{"compound": "Sn2RuLa5", "space_group": "Pbam, orthorhombic", "system": "(010) facet, 6.2 Å thick", "method": "hybrid DFT (HSE06)", "remark": "doubtful: it includes the strain energy of another functional's geometry", "γ_surf [J/m2]": 0.8}
{"compound": "ZnPd4Sc5", "space_group": "P4/mmm, tetragonal", "system": "(110) facet, 6.9 Å thick", "method": "hybrid DFT (HSE06)", "work function φ [eV]": 3.6}
{"compound": "Mn4UP2", "space_group": "P4_2/mnm, tetragonal", "system": "(100) facet, 10.4 Å thick", "method": "hybrid DFT (HSE06)", "remark": "doubtful", "near-Fermi-level density of states (DOS, window half-width ≈ 0.2 eV) [states/eV per atom]": 0.527}
{"compound": "Zr10NiSnSb4", "space_group": "C2", "system": "neutral Zr vacancy (15-fold site), 32-atom cell, from the pure elements", "method": "r2SCAN-L", "remark": "doubtful: it includes the strain energy of another functional's geometry", "formation enthalpy [eV]": 2.0}